crystal, system, theory, remark, "equilibrium coverage (200 °C, under 10 Pa of NH3) [per nm²]", "equilibrium coverage (300 °C, under 10 Pa of NH3) [per nm²]", "equilibrium coverage (400 °C, under 10 Pa of NH3) [per nm²]"
an adlayer of NH3 on Rh(100), 1.16 nm² cell, harmonic free energies on optB88-vdW//rev-vdW-DF2, "rough, and ignores reactions", 0.9, 0.0, 0.0